Computed values

With r2SCAN, we obtain for trigonal PtPd2Ag3 in P-3m1, #164 a lattice constant a of 5.661 Å and a c-axis lattice parameter of 6.932 Å. With r2SCAN, we obtain for Au_Hg (site 2 of 2) in tetragonal Hg2GeTe4 in I-4, #82 (1 of 10 replaced) an energy of substitution of 0.68 eV. With TM, we obtain for the (100) surface of Fe2Co3Ni4 in C2/m (10.0 Å film) a net magnetization of 1.53 μB per atom. With PBEsol, we obtain for ScFeSi in P4/nmm a mean atomic volume of 15.1 A^3/atom. Calculations on the (101) surface of rutile MoO2 (10.4 Å slab) with PBEsol yield a surface energy per unit area of 1.37 J/m2. With r2SCAN+SOC, we obtain for Br substituting for C in rock-salt HfC in Fm-3m (1 in 16) an electronic density of states near the Fermi level (within about 0.4 eV) of 0.191 states/eV per atom. Calculations on orthorhombic RhPtPdSn in Pmmm, #47 with r2SCAN+SOC yield an electronic density of states near the Fermi level (within about 0.4 eV) of 0.743 states/eV per atom. Calculations on the (110) surface of Pd4Au4Bi in I4/mmm (12.3 Å film) with r2SCAN yield a WF of 5.05 eV. With SevenNet-0 (machine-learned potential), we obtain for monoclinic Li3AlGa2O6 in C2/m, #12 a formation energy of -2.25 eV/atom. With PBEsol, we obtain for the (110) surface of cubic TaW in Fd-3m, #227 (6.8 Å slab) an electronic density of states near the Fermi level (within about 0.2 eV) of 0.911 states/eV per atom. Calculations on P_S (6-fold site) in hexagonal Nb3S4 in P63/m, #176 (1 of 16 replaced) with HSE06 yield an energy of substitution of 0.60 eV. Calculations on V_S^{×} (next to 2 Cu and 2 Pt) in orthorhombic PtCuPS2 in Cmc21, #36 (30-atom simulation cell, with respect to the elemental phases) with PBEsol yield a formation energy of 2.30 eV. With EAM (force field), we obtain for tetragonal TaPt8 in I4/mmm, #139 a mean atomic volume of 15.4 A^3/atom. With HSE06, we obtain for Re_Fe in cubic Fe3Ge in Pm-3m, #221 (Re doping level: 8.33%) an electronic density of states near the Fermi level (within about 0.4 eV) of 0.268 states/eV per atom, a spin polarisation near the Fermi level of -15.60 %, a net spin magnetic moment per cell of 31.3 μ_B and a largest local magnetic moment (spin contribution) of 3.061 μ_B. With PBEsol, we obtain for the (10-10) surface of hexagonal NbNi2 in P63/mmc, #194 (12.3 Å slab) a surface energy per unit area of 2.65 J/m2. With SOGGA, we obtain for hexagonal Hf6AuAs2 in P-62m, #189 a calculated band gap of 0.00 eV. Calculations on As_Ge (4-fold site) in orthorhombic Ca2CuZn4Ge3 in C222, #21 (1 of 9 replaced) with PBEsol yield a lattice constant a of 5.790 Å, a cell length b of 5.754 Å, a c-axis lattice parameter of 10.75 Å, a ⟨d⟩ from the doped site to its 4 NNs of 2.503 Å and a lattice volume change on a per-atom basis of 0.342 %. Calculations on Zr_Nb (site 2 of 3) in orthorhombic Nb5Cr in Cmmm, #65 (Zr doping level: 2.22%) with r2SCAN+rVV10 (remark: doubtful) yield an electronic density of states near the Fermi level (within about 0.4 eV) of 1.187 states/eV per atom. With PBEsol+DMFT, we obtain for Cr_Ge in trigonal Ge2As2Te5 in P-3m1, #164 (1 of 8 replaced) a maximum dynamically screened moment of a d shell in the paramagnetic state of 4.016 μ_B and a maximum short-time (τ = 0) d-shell moment of 4.138 μ_B. With optB86b-vdW, we obtain for tetragonal HfTaAu in P4/nmm, #129 (remark: doubtful: it includes the strain energy of another functional's geometry) a formation energy of -0.35 eV/atom. With HSE06, we obtain for the (110) surface of tetragonal Ca5Ag in P4/mmm, #123 (5.3 Å slab) an electronic density of states near the Fermi level (within about 0.2 eV) of 0.771 states/eV per atom. With PBEsol, we obtain for the (100) surface of CeRuAsO in P4/nmm (8.1 Å film) an electronic density of states near the Fermi level (within about 0.2 eV) of 1.661 states/eV per atom, a spin polarisation near the Fermi level of 63.10 % and a largest local magnetic moment (spin contribution) of 0.464 μ_B. Calculations on the (100) surface of Ca2Ni2Ga3 in C2/m (4.5 Å film) with PBEsol yield a calculated band gap of 0.00 eV. With HSE06, we obtain for the (11-20) surface of trigonal Nb3TiC2Ge2 in P3m1, #156 (4.7 Å slab) a calculated band gap of 0.00 eV. Calculations on the (001) surface of monoclinic Zr2IrP in P21/m, #11 (21.2 Å slab) with PET-OMat-S (machine-learned potential) yield a surface energy per unit area of 1.48 J/m2. Calculations on orthorhombic MgCrPd6 in Pmmm, #47 with BEEF-vdW yield an electronic density of states near the Fermi level (within about 0.4 eV) of 0.984 states/eV per atom and a largest local magnetic moment (spin contribution) of 3.171 μ_B. Calculations on tetragonal Ba4CaAg in P4/mmm, #123 with PBEsol yield a bulk modulus of 14 GPa. With r2SCAN+D3(BJ), we obtain for Ti_Bi (next to 3 Bi) in sulphotsumoite (Bi3Te2S) (1 of 18 replaced) (remark: doubtful) a net spin magnetic moment per cell of 0.335 μ_B and a largest local magnetic moment (spin contribution) of 0.039 μ_B. With r2SCAN, we obtain for the (001) surface of monoclinic Ta3GeSi5 in C2, #5 (6.6 Å slab) a surface energy per unit area of 2.48 J/m2. With HSE12s+SOC, we obtain for the (010) surface of orthorhombic InTeS in Cmcm, #63 (13.8 Å slab) a WF of 6.18 eV. Calculations on Mn_Br^{×} in rhombohedral K4MnBr6 in R-3c, #167 (calculated in a cell of 44 atoms) with HSE06 yield a max. displacement of host atoms of 0.315 Å. With HSE12, we obtain for Fe_Ru in cubic RuH in Fm-3m, #225 (1 of 16 replaced) an electronic density of states near the Fermi level (within about 0.4 eV) of 0.361 states/eV per atom, a spin polarisation near the Fermi level of -13.78 %, a net spin magnetic moment per cell of 1.659 μ_B and a largest local magnetic moment (spin contribution) of 3.546 μ_B.